Calculations on a neutral H interstitial in CuAsO4 (space group I-4) (24-atom cell, from the pure elements) with DFT (LDA) (remark: doubtful: it includes the strain energy of another functional's geometry) yield a formation energy of -1.86 eV.
With MACE-MPA-0 (machine-learned potential), we obtain for neutral interstitial H (H(i)) in orthorhombic ZrMnCu2S4 (space group Fmm2, No. 42) (relative to the pure elements, supercell of 32 atoms) a formation energy of 0.56 eV.